Computed values

| crystal | space group | case | theory | remark | energy relative to the C2 ordering [meV atom⁻¹] |
|---|---|---|---|---|---|
| monoclinic Cd2 Mg2 Se3 Te1 | #8 | - | HSE06 | - | 0.720 |
| monoclinic Ag2 Al2 S1 Te3 | #7 | P1 configuration, 42% heteroatomic pairs | PBEsol0 | doubtful: it includes the strain energy of another functional's geometry | 8.131 |